a-HfO$_{2}$ slab with 6.7 surface OH per nm², GaCl3 adsorbed, 1.19 nm² cell
functional: r2SCAN+rVV10
remark: not checked against measurements; includes a surface proton's move; one patch of a glass that a learned potential made
molecular adsorption energy, E(surface + molecule) − E(surface) − E(molecule): -2.39 eV